Computed values

r2SCAN run on a-In–Ga–Zn–O with cation ratio In:Ga:Zn = 4:1:1, O vacancy holding one H (charge 0; with one electron trapped on metals) (remark: not checked against measurements; a learned potential made the glass; such forms are almost never the stable ones; most sites may ionize in a larger cell; some sites aren't minima in HSE06; some sites ionize in HSE06; some sites have a separate and much higher structure than the next lower charge's) finished: standard deviation of the whole ESR pattern from In, Ga and H hyperfine splittings (mean over 10 sites) = 214.7 mT, standard deviation of the whole ESR pattern from In, Ga and H hyperfine splittings (lowest of 10 sites) = 81.3 mT, standard deviation of the whole ESR pattern from In, Ga and H hyperfine splittings (highest of 10 sites) = 473.9 mT, scatter (1σ) of the standard deviation of the whole ESR pattern from In, Ga and H hyperfine splittings (over 10 sites) = 128.4 mT